DFT results

crystal; symmetry; case; measured; method; remark; result
NaCaCoH6; F-43m; (110) surface, 7.3-Å-thick slab; -; HSEsol; -; electron affinity 2.2 eV
LuScFe4C4; F222; -; -; MACE-MPA-0 (machine-learned potential); -; highest zone-centre vibration of the computed cell 789.4 cm⁻¹
Mg2ZnCd3Se4Te2; Cm; -; -; LDA; -; energy of formation -0.7 eV/atom
SrGa2Si2; P-3m1; (11-20) surface, 4.2-Å-thick slab; -; MS-PBEl; doubtful: it includes the strain energy of another functional's geometry; surface energy 0.6 J/m2
Ni5InTe; P4/mmm; neutral Ni-site vacancy (V_Ni) (12-fold site), supercell of 28 atoms; -; r2SCAN; -; "mean outward shift of the defect site's first shell of neighbours -0.002 Å; largest shift of a host atom 0.092 Å"
Ti3Hf2C2N3; R-3m; Sn at the Hf position (Sn_Hf), 1 in every 8 substituted; -; PBEsol; -; density of states within about 0.4 eV of the Fermi level 0.330 states/eV per atom
Zr4AsSe3S2; C2/m; -; -; r2SCAN; -; "mean distance from Se to its 3 nearest neighbours 2.713 Å; mean distance from S to its 3 nearest neighbours 2.609 Å"
Rh2S3 (rhodium sesquisulfide); Pbcn; -; band gap 0.8 eV (orthorhombic, thermal gap); r2SCAN; -; calculated band gap 0.5 eV
Ga3Al4BN8; Cm; neutral B interstitial, 48-atom cell, from the pure elements; -; r2SCAN; -; defect formation energy 3.7 eV
TaVMoRu; P4mm; -; -; TASK; doubtful: the average over energy may be far from the value at the Fermi level itself, and can even change the other way; density of states within about 0.4 eV of the Fermi level 0.495 states/eV per atom
Zr5Pb3O; P6_3/mcm; neutral Zr-site vacancy (V_Zr) (17-fold site), supercell of 36 atoms; -; r2SCAN; -; largest shift of a host atom 0.276 Å
Pd6InSb; P4/mmm; neutral Pd-site vacancy (V_Pd) (site 2 of 2), supercell of 32 atoms; -; HSE06; -; density of states within about 0.4 eV of the Fermi level 0.248 states/eV per atom